First-principles data

We ran r2SCAN on Ba2 Ir1 O6 Sc1 (Fm-3m) and found that its bulk modulus K is 164 GPa.
When Ba2Zn4Si3GeO14 (Pm) is calculated with mBJ, the calculated band-gap energy is 5.47 eV.
In experiments on unstrained MoSi2 (C40, hexagonal, P6222), the density is 6.29 g/cm³ (X-ray). In experiments on unstrained MoSi2 (CrSi2 type (C40), high-temperature, P6222), c = 6.559 Å. When C40 molybdenum disilicide (+0.8% biaxial strain in the (10-10) plane) is calculated with HSE06, the c-axis lattice parameter is 6.600 Å, the ρ_calc is 6.316 g/cm3, the average nearest-neighbor distance ⟨dNN⟩ is 2.559 Å, the shortest Mo–neighbor distance in the first coordination shell is 2.569 Å, the longest center-to-vertex distance in the Mo coordination polyhedron is 2.676 Å and the εzz (z normal to the (10-10) plane) is -0.365 %.
When Si2 W1 Zr2 (P4/mbm) is calculated with PBEsol, the mean density of states in a window of roughly ±0.2 eV centred on EF is 0.325 states/eV per atom.
When TiInBr6 (R-3) is calculated with PBEsol+SOC, the mean density of states in a window of roughly ±0.2 eV centred on EF is 0.361 states/eV per atom.
We ran r2SCAN on Ca4Zr3O10 (I4/mmm) (at 6 GPa) and found that its calculated minimum vertical band gap is 4.012 eV.
When ordered Rb0.8Na0.2I (Immm) is calculated with PBEsol, the ρ_calc is 3.654 g/cm3, the average nearest-neighbor distance ⟨dNN⟩ is 3.497 Å, the lattice constant a is 4.988 Å, the lattice constant b is 7.185 Å, the c-axis lattice parameter is 25.35 Å and the avg. NN distance at the Na site (6 neighbors) is 3.405 Å.
Experimentally, unstrained Np (β, P4/nmm) has a band gap of 0 eV (metallic, no gap). We ran PBEsol on neptunium (Np) (P4/nmm) (+3.6% biaxial strain in the (001) plane, other dimensions held) and found that its calculated band-gap energy is 0.00 eV.
When Au1 Lu1 Pd3 (P-1) is calculated with PET-OMAD-S (machine-learned potential), the vt (polycrystal) is 1.857 km s⁻¹ and the Debye temperature (elastic) is 243.4 K.
We ran HSE06 on Mn2 Ni3 Pt1 Ru2 (C2/m) (on the lattice of Mn2Fe2PtNi3) and found that its net magnetization is 0.00 Bohr magnetons per atom.
We ran HSE06 on Fe1 Lu1 Si1 (P-62m) (remark: doubtful: the cell isn't fully relaxed) and found that its mean atomic volume is 17.6 A^3/atom.
When Al4 La1 Mo1 (Pmma) is calculated with r2SCAN, the mean atomic volume is 19.9 A^3/atom.